SrLa5N6 (C2/m) was studied in r2SCAN meta-GGA, where its permittivity at 633 nm (ε1) equals 5.1 and its permittivity at 633 nm (ε2) equals 3.7.
FeVZr (#74) was studied in r2SCAN meta-GGA, where its formation energy equals -0.1 eV/atom.
AcLa2K3S6 (#12) was studied in r2SCAN+rVV10, where its mean Bader basin volume (K) equals 21.6 Å³, its mean Bader basin volume (La) equals 21.6 Å³, its mean Bader basin volume (Ac) equals 25.0 Å³ and its mean Bader basin volume (S) equals 36.6 Å³.
Within r2SCAN meta-GGA, Pd3CoSc4 (#123) is found to have a nearest neighbours (Sc–Co) of 2.76 Å and a nearest neighbours (Sc–Pd) of 2.81 Å.
Pd7GeAs2 (#139) was studied in r2SCAN meta-GGA, where its colour CIELAB (L*) equals 82, its colour CIELAB (a*) equals -1, its colour CIELAB (b*) equals 8 and its colour CIELAB (C*) equals 8.
Sc4C2BiS (#187) was studied in r2SCAN meta-GGA, where its resistivity times mean free path along worst axis equals 156 ×10⁻¹⁶ Ω m².
Within r2SCAN meta-GGA, Al3Cu2La2 (#12) is found to have a states at the Fermi level per eV per atom of its element (La 5d) of 0.99, a states at the Fermi level per eV per atom of its element (La 4f) of 0.089, a states at the Fermi level per eV per atom of its element (Cu 3d) of 0.092 and a states at the Fermi level per eV per atom of its element (Al 3p) of 0.32.
Within r2SCAN meta-GGA, InAu2Mg2Sr (#164) is found to have a volume of 23 Å³/atom.
Al2Rh4MgY (#123) was studied in r2SCAN meta-GGA, where its electrons per atom (filled shells, Y 4d) equals 2.2, its band centre from the Fermi level (filled shells, Y 4d) equals -3.12 eV, its electrons per atom (filled shells, Rh 4d) equals 8.5, its band centre from the Fermi level (filled shells, Rh 4d) equals -2.46 eV, its electrons per atom (filled shells, Al 3p) equals 2.1 and its band centre from the Fermi level (filled shells, Al 3p) equals -3.32 eV.
Within r2SCAN meta-GGA, CuNi8La3 (#160) is found to have an electrons per atom (filled shells, La 5d) of 2.7, a band centre from the Fermi level (filled shells, La 5d) of -2.82 eV, an electrons per atom (filled shells, La 4f) of 0.3, a band centre from the Fermi level (filled shells, La 4f) of -1.86 eV, an electrons per atom (filled shells, Ni 3d) of 8.9 and a band centre from the Fermi level (filled shells, Ni 3d) of -1.77 eV.
Within r2SCAN shifted to the HSE06 gap, dilithium tetrachlorocuprate (Li2CuCl4) (#12) is found to have an onset of direct absorption at 1 per μm of 3.10 eV, a theoretical onset above band gap of 0.12 eV, an onset of direct absorption at 10 per μm of 3.29 eV, a direct absorption at 589 nm of 0.00 per μm and an efficiency of an ideal solar cell 0.5 μm thick by direct absorption of 3.3 %.
CrMn2AlC (P4/mmm) was studied in r2SCAN meta-GGA, where its states at the Fermi level equals 0.41 per eV per atom.
Within r2SCAN+rVV10, Tl2OsBr4F2 (C2/m) is found to have a volume of 25 Å³/atom.
ordered Mg0.5Zn0.5 (#63) was studied in r2SCAN meta-GGA, where its field gradient Vzz (Mg) equals -0.20 ×10²¹ V/m², its field gradient's asymmetry (Mg) equals 0.16, its quadrupole coupling size (Mg) equals 0.964 MHz, its highest NQR line (Mg) equals 0.288 MHz, its field gradient Vzz (Zn) equals 4.83 ×10²¹ V/m² and its field gradient's asymmetry (Zn) equals 0.44.
Within r2SCAN meta-GGA, Pd8Se (#139) is found to have a nearest neighbours (Pd–Pd) of 2.76 Å and a nearest neighbours (Pd–Se) of 2.78 Å.
InAuNd (#189) was studied in r2SCAN meta-GGA, where its shear modulus equals 29.4 GPa, its Young's modulus equals 79.1 GPa, its Poisson ratio equals 0.35, its density equals 10.4 g/cm³, its hydrostatic bulk modulus equals 85.8 GPa and its universal anisotropy index equals 4.7.